When Sb substituting for Si in MoNi2Si2 (P4/mbm) (1 in 12) is calculated with HISS, the D(E) averaged from about 0.4 eV below to about 0.4 eV above EF is 0.159 states/eV per atom. We ran GAM on a neutral nitrogen-site vacancy (next to 4 Hf and 2 Nb) in Hf2Nb2CN3 (P4/mmm) (cell size N_atoms = 32) and found that its D(E) averaged from about 0.4 eV below to about 0.4 eV above EF is 0.398 states/eV per atom.